We ran hybrid DFT (HSE06) on CaPt3O6 (space group Immm) and found that its calculated least direct gap is 1.32 eV. When CdAs2 (space group P43212) is calculated with r²SCAN+rVV10, the density is 6.19 g/cm³, the cohesive energy is 2.53 eV/atom and the states at Fermi level is 0.036 per eV per atom. Experimentally, CdAs2 (tetragonal, I4122) has a density of 5.88 g/cm³. We ran DFT (r2SCAN) on Zr$_{3}$B$_{4}$N (space group R$\bar{3}$m) (spin-orbit: if heavy) and found that its resistivity at 300 K of a square wire 8 nm wide in r2SCAN, with any correction for spin-orbit coupling is 34.3 μΩ cm. We ran DFT (r2SCAN) on Ti$_{3}$Tl (space group Pm$\bar{3}$n) and found that its shear modulus is 63 GPa and its Young's modulus is 159 GPa. When SrPdH$_{4}$ (space group C2/c) is calculated with r²SCAN+rVV10, the volume is 11.9 Å³ per atom. When Zr5Al2AsN (space group C2/c) is calculated with DFT (r2SCAN), the shear modulus is 85 GPa and the Young's modulus is 211 GPa. We ran r²SCAN+rVV10 on Ca3SiO4Br2 (space group P-1) and found that its density is 3.48 g/cm³ and its cohesive energy is 5.63 eV/atom. We ran DFT (r2SCAN) on YOF (space group Pbca) and found that its net magnetic moment is 0.00 μB per atom. We ran DFT (r2SCAN) on InMo3Se6 (space group Amm2) and found that its volume is 25.7 Å³ per atom. When Pb$_{2}$CdS$_{3}$ (space group P$\bar{3}$m1) is calculated with DFT (r2SCAN), the density is 7.07 g/cm³, the energy above competing phases is 46 meV/atom and the cohesive energy is 3.25 eV/atom. We ran hybrid DFT (HSE06) on BONH2 (space group P21/c) and found that its calculated band gap is 5.63 eV. We ran r²SCAN+rVV10 on Sb$_{2}$S$_{5}$ (space group P2$_{1}$/c) and found that its formation energy is -0.18 eV per atom. When LaThAs$_{2}$ (space group R$\bar{3}$m) is calculated with r²SCAN+rVV10, the calculated band gap is 0.00 eV. When LiNd$_{2}$O$_{3}$ (space group Pmmn) is calculated with DFT (r2SCAN), the volume is 14.6 Å³ per atom. When Cd2SbAs (space group P21/c) is calculated with hybrid DFT (HSE06), the calculated band gap is 0.23 eV. We ran Boltzmann equation in r²SCAN+rVV10 on MgTe (space group R$\bar{3}$m) (temperature: 300) and found that its mean lattice thermal conductivity at 300 K by the Boltzmann equation in r2SCAN is 2.38 W/(m K), its lattice thermal conductivity in its worst direction at 300 K by the Boltzmann equation in r2SCAN is 2.31 W/(m K), its ratio of the best direction's lattice thermal conductivity to the worst's at 300 K by the Boltzmann equation in r2SCAN is 1.09, its mean width of the phonons, as a share of their frequency, at 300 K by the Boltzmann equation in r2SCAN is 4.96 % and its share of the lattice thermal conductivity that is tunnelling between modes at 300 K by the Boltzmann equation in r2SCAN is 11.80 %. We ran DFT (r2SCAN) on ordered Hg$_{0.5}$Zn$_{0.5}$SiAs$_{2}$ (space group I$\bar{4}$2m) and found that its volume is 22.7 Å³ per atom. We ran DFT (r2SCAN) on Ge2O3F2 (space group C2/c) and found that its static permittivity behind the polarons is 13.1. We ran a learned potential, harmonic, on a structure that the potential relaxed and DFT didn't on CuCl$_{2}$ (space group Pbam) and found that its lowest optical phonon at Γ (negative if imaginary) by a learned potential is -6 cm⁻¹, its highest phonon at Γ without the LO shift by a learned potential is 340 cm⁻¹, its lowest phonon among the waves that double the cell (negative if imaginary) by a learned potential is -11 cm⁻¹, its most imaginary phonon (negative, or 0 if there is none) by a learned potential is -11 cm⁻¹ and its top of the phonon spectrum by a learned potential is 350 cm⁻¹. When ordered Mg$_{0.5}$Zn$_{0.5}$O (space group P3m1) is calculated with DFT (r2SCAN), the calculated band gap is 2.31 eV. Measurements on Mg0.5Zn0.5O (alloy) find a band gap of 4.5 eV (film). We ran DFT (r2SCAN) on ScZr$_{2}$TaO$_{8}$ (space group P$\bar{1}$) and found that its formation energy is -3.57 eV per atom. We ran DFT (r2SCAN) on ordered ZnZr$_{0.75}$Ti$_{0.25}$N$_{2}$ (space group P3m1) and found that its density is 6.06 g/cm³ and its cohesive energy is 5.21 eV/atom. When MgVRu2 (space group Fm-3m) is calculated with r²SCAN, with independent particles, the film's extinction coefficient k at 365 nm is 4.11 and the film's refractive index n at 365 nm is 2.20. We ran HSE06 with spin-orbit coupling where it matters, over all directions on Cd$_{3}$Te$_{2}$S (space group P31m) (carriers: both) and found that its mean electron effective mass is 0.13 electron masses. When La$_{2}$AcPo$_{3}$ (space group P$\bar{3}$m1) is calculated with DFT (r2SCAN), the volume is 37.9 Å³ per atom. We ran BSE on r²SCAN on CAsOF$_{7}$ (space group P2$_{1}$/m) and found that its linear dichroism of the C K edge is 29.30 Mb and its depth of the C K edge's first peak under the conduction band by the Bethe-Salpeter equation is 7.4 eV. We ran evGW0 from r²SCAN on BeGa$_{2}$GeN$_{4}$ (space group Pmn2$_{1}$) and found that its least direct gap by evGW0 is 4.55 eV. We ran strained cells' levels (r²SCAN, without spin-orbit coupling) on RbCuHfS$_{3}$ (space group Cmcm) (temperature: 900, bands: hse06, carriers: electrons, doping: 19) and found that its electrons' deformation potential is 1.2 eV. We ran r²SCAN+U on orthorhombic CuTa$_{2}$O$_{6}$ and found that its largest atomic moment is 0.71 μB, its magnetisation is 0.05 T and its lead of parallel spins over the best other order is -2 meV per magnetic atom. We ran r²SCAN+rVV10 on K$_{5}$Se$_{3}$ (space group I4/m) and found that its volume is 30.7 Å³ per atom. When the (001) surface of Rb3Au3Zn4 (space group P21/m) is calculated with DFT (r2SCAN), the work function is 1.35 eV. We ran r²SCAN+rVV10 on RbInSb$_{4}$ (space group C2) (temperature: 300) and found that its lattice thermal conductivity in its best direction at 300 K by the Boltzmann equation in r2SCAN is 1.35 W/(m K), its mean lattice thermal conductivity with one isotope of each element at 300 K by the Boltzmann equation in r2SCAN is 0.82 W/(m K), its share of the heat-carrying phonons' scattering that is by four-phonon collisions at 300 K by the Boltzmann equation in r2SCAN is 17.0 %, its free path beyond which half of the heat is carried at 300 K by the Boltzmann equation in r2SCAN is 18.4 nm, its lattice thermal conductivity along a at 300 K by the Boltzmann equation in r2SCAN is 1.35 W/(m K) and its lattice thermal conductivity along b at 300 K by the Boltzmann equation in r2SCAN is 0.76 W/(m K).